First-principles data

a mean-field microkinetic model on rev-vdW-DF2 (worse than guessing on published processes) run on thermal ALD of rhodium on Rh(111) with RhCp(C2H4)2 as the precursor, O2 as the first co-reactant and NH3 as the second, doses: 10 Pa for 2 s then 100 Pa for 10 s then 100 Pa for 10 s, with 5 s purges (remark: this model missed its lab check; the model has no sink for the precursor's carbon, so any that stays limits growth; the precursor may go on decomposing, so the real window may end far lower; the film may be impure) finished: onset temperature of the ALD window in a scan from 50 to 400 °C = 150 °C
a mean-field microkinetic model on optB88-vdW//rev-vdW-DF2 (worse than guessing on published processes) run on thermal atomic layer deposition of iridium on Ir(111) from iridium acetylacetonate (Ir(acac)3) and H2O2, doses: 10 Pa for 2 s then 100 Pa for 10 s, with 5 s purges, acac: acetylacetonate (remark: this model missed its lab check; the model has no sink for the precursor's carbon, so any that stays limits growth) finished: onset temperature of the ALD window in a scan from 50 to 400 °C = 250 °C
a mean-field microkinetic model on rev-vdW-DF2 (worse than guessing on published processes) run on thermal ALD of Ru on Ru(0001) from Ru(MeCp)2, then O2, then NH3, doses: 10 Pa for 2 s then 100 Pa for 10 s then 100 Pa for 10 s, with 5 s purges (remark: this model missed its lab check; the model has no sink for the precursor's carbon, so any that stays limits growth; rests on which adsorbates are assumed to crowd each other; the precursor may go on decomposing, so the real window may end far lower; the film may be impure; the window has gaps; near this end, may be a numerical spike) finished: onset temperature of the ALD window in a scan from 50 to 400 °C = 200 °C